Computed values

SCAN+rVV10 run on In2Bi2Te5 (P-3m1) finished: DOS near E_F (about ±0.2 eV) = 0.357 states/eV per atom
rSCAN run on CrB-type nickel monoboride finished: DOS near E_F (about ±0.2 eV) = 0.272 states/eV per atom, mean Fermi speed = 4.802 10⁵ m/s
DFT-LDA run on MnP-type platinum monosilicide finished: DOS near E_F (about ±0.2 eV) = 0.232 states/eV per atom
BEEF-vdW run on Ca3MgCu2 (P4/mmm), under biaxial strain of -1% in the (100) plane finished: DOS near E_F (about ±0.2 eV) = 0.863 states/eV per atom, strain-induced change in total energy = 0.693 meV atom⁻¹, mean biaxial stress (tension positive) = -0.492 GPa
r²SCAN+rVV10 run on CoGaSn (F-43m) finished: DOS near E_F (about ±0.2 eV) = 0.631 states/eV per atom, mean Fermi speed = 6.349 10⁵ m/s, ħω_p (directional average) = 6.436 eV, directionally averaged resistivity–mean free path product = 7.912 10⁻¹⁶ Ω m²
r²SCAN+rVV10 run on Pb2SnNbO6 (R3m) finished: DOS near E_F (about ±0.2 eV) = 0.283 states/eV per atom
DFT-LDA run on Ba2TiTaO6 (P4/mmm) finished: DOS near E_F (about ±0.2 eV) = 0.223 states/eV per atom
PBEsol+SOC run on Ca2PdInN (P4/mmm) finished: DOS near E_F (about ±0.2 eV) = 0.678 states/eV per atom
TM run on ScRu2GeP (I4mm) finished: DOS near E_F (about ±0.2 eV) = 0.353 states/eV per atom
vdW-DF-cx run on Rb2CrBr4 (I4/mmm) finished: DOS near E_F (about ±0.2 eV) = 0.132 states/eV per atom, spin polarization near E_F = 100 %, largest atomic spin magnetic moment = 3.666 Bohr magnetons
DFT-LDA run on ZrNbSb (I4/mmm), +2% equibiaxial strain in (100), other strain components zero finished: DOS near E_F (about ±0.2 eV) = 0.610 states/eV per atom
r2SCAN meta-GGA run on YCu (P63/mmc) finished: DOS near E_F (about ±0.2 eV) = 1.080 states/eV per atom, mean Fermi speed = 2.650 10⁵ m/s
AM05 run on Sc4BiSb3 (Cmmm) finished: DOS near E_F (about ±0.2 eV) = 0.196 states/eV per atom
r2SCAN meta-GGA run on titanium(III) phosphide (Fm-3m), using the AlP cell parameters finished: DOS near E_F (about ±0.2 eV) = 0.683 states/eV per atom, mean Fermi speed = 5.104 10⁵ m/s
r²SCAN+rVV10 run on Sc2CrMn2Fe (C2/m) (remark: doubtful: the run may have ended in a false, metastable or unconverged electronic or spin state) finished: DOS near E_F (about ±0.2 eV) = 1.355 states/eV per atom, spin polarization near E_F = -52.69 %, largest atomic spin magnetic moment = 3.345 Bohr magnetons
r2SCAN meta-GGA run on BaCaPtAl (R3m) finished: DOS near E_F (about ±0.2 eV) = 0.967 states/eV per atom, mean Fermi speed = 3.380 10⁵ m/s, ħω_p (directional average) = 3.491 eV, Drude ħω_p (ab-plane component) = 3.898 eV, ω_p ∥ c = 2.483 eV, directionally averaged resistivity–mean free path product = 16.76 10⁻¹⁶ Ω m²